Simulation summary

Crystal	Symmetry	Theory	Unit-cell parameter a [Å]	c [Å]	Density ρ [g/cm³]	Mean nearest-neighbour distance [Å]	Shortest O–X distance (X in the first shell) [Å]	First-shell O bond distance (max.) [Å]
La2FeAlO6	R-3	PBEsol	5.363	13.00	7.027	2.007	1.888	1.915